Simulation summary

Compound  Case  Method  Remark  Result
the reaction SiH2Cl2* → SiHCl2* + H* on Si-terminated IrSi(011) (axes b < a < c) precovered with 5.1 F per nm²  1.57 nm² cell  rev-vdW-DF2  this method missed its lab check on clean surfaces' barriers; it may split as it lands  intrinsic activation energy of the surface step, from the adsorbed reactant 0.10 eV
O*-assisted conversion of Ir(hfac)* to Ir(CF3C(O)CC(CF3)O)* + OH* on iridium(100)  hfac: hexafluoroacetylacetonate  harmonic transition-state theory on RPBE//rev-vdW-DF2  -  log10 of the forward rate constant in s⁻¹ at 200 °C, per site at unit coverages 5.6; log10 of the forward rate constant in s⁻¹ at 300 °C, per site at unit coverages 7.0; log10 of the forward rate constant in s⁻¹ at 400 °C, per site at unit coverages 8.0; log10 of the site-normalized backward rate constant in s⁻¹ at unit coverages, 300 °C 1.9